First-principles data

Crystal  System  Functional  Remark  Quadrupole coupling C_Q of ⁶⁷Zn [MHz]
amorphous In-Ga-Zn oxide (In:Ga:Zn = 1:1:4)  Zn atom (bonded to 4 O; 3.80 Å from the defect) at an O vacancy with one H 3.8 Å away (charge -1; as H on metal; the missing O was bonded to 1 In, 1 Ga and 2 Zn; the metals nearest to the vacant site are Zn at 1.6 Å, In at 1.6 Å, Zn at 2.1 Å, Zn at 2.4 Å and Ga at 2.9 Å)  LAK on r²SCAN geometries  such values missed their lab check; a learned potential made the glass; it may ionize in a larger cell; metals trap two of the electrons, and in HSE06 such forms are almost never as stable as charge +1  19.5